Computed values

MnNbSe3 (manganese niobium selenide) (space group P21/m) by PET-OMat-S (machine-learned potential) (remark: doubtful: it includes the strain energy of another functional's geometry) => E_f -0.66 eV per atom
Cu3Pt2Ni intermetallic (space group P3m1) by SevenNet-l3i5 (machine-learned potential) => E_f -0.05 eV per atom
V6ON5 (space group I4/mmm) by SCAN (remark: doubtful: it includes the strain energy of another functional's geometry) => E_f -0.97 eV per atom
W2VSe4Te2 (space group P3m1) by DFT-PBEsol (remark: doubtful: it includes the strain energy of another functional's geometry) => E_f -0.44 eV per atom
PbWS2Se2 (space group P-3m1) by DFT (LDA) (remark: doubtful: it includes the strain energy of another functional's geometry) => E_f -0.13 eV per atom
LaSn2NbO6 (lanthanum tin niobium oxide) (space group R-3) by SevenNet-0 (machine-learned potential) => E_f -2.22 eV per atom
Cd2AlIn3O8 (cadmium aluminum indium oxide) (space group R-3m) by DFT-PBEsol => E_f -1.73 eV per atom
fluorite-type GeO2 by RPA@r2SCAN => E_f -1.10 eV per atom; vs experiment: GeO2 (phase not stated): formation enthalpy -580 kJ/mol (298 K)
KVS2O8 (space group C2/m) by DFT (r2SCAN) => E_f -1.96 eV per atom
Ba2Mg6Si2Ge (space group Ima2) by DFT-PBEsol => E_f -0.29 eV per atom
Hg2Ge2Sb3P (space group C2) by MACE-MPA-0 (machine-learned potential) => E_f 0.11 eV per atom
Rb2ZnSnTe4 (rubidium zinc tin telluride) (space group I-42m) by PET-OMAD-S+D3(BJ) (machine-learned potential) => E_f -0.61 eV per atom
Mn2Ir4TlAl intermetallic (space group P4/mmm) by DFT (r2SCAN) (remark: not the ground state) => E_f -0.31 eV per atom
V2W2C3 (vanadium tungsten carbide) (space group C2/m) by DFT-PBEsol => E_f -0.31 eV per atom
SmCuO3 (samarium copper oxide) (space group Pm-3m) by DFT-PBEsol => E_f -1.84 eV per atom
V2MoCrN4 (vanadium molybdenum chromium nitride) (space group P-6m2) by WC (remark: doubtful: it includes the strain energy of another functional's geometry) => E_f -0.91 eV per atom
MgInF5 (magnesium indium fluoride) (space group Immm) by DFT-PBEsol => E_f -2.85 eV per atom
PbHg3S3Te (space group R3m) by MACE-MPA-0 (machine-learned potential) => E_f -0.14 eV per atom
In2AlNSb2 (space group F222) by PET-OMAD-S (machine-learned potential) => E_f 0.30 eV per atom
Pt6InAl intermetallic (space group P4/mmm) by hybrid DFT (HSE06) => E_f -0.68 eV per atom
ReSnTeS2Se (space group Cm) by rVV10 => E_f -0.28 eV per atom
Ca2ScPt7P3 (calcium scandium platinum phosphide) (space group I-4m2) by optB86b-vdW (remark: doubtful: it includes the strain energy of another functional's geometry) => E_f -1.06 eV per atom
LaCe2SnO (lanthanum cerium tin oxide) (space group P4/mmm) by hybrid DFT (HSE06) (remark: doubtful: the reference from which the result counts may be unsound) => E_f -1.88 eV per atom
Al4PAsBiSb (space group Pm) by PET-MAD-S 1.6+D3(BJ) (machine-learned potential) => E_f -0.30 eV per atom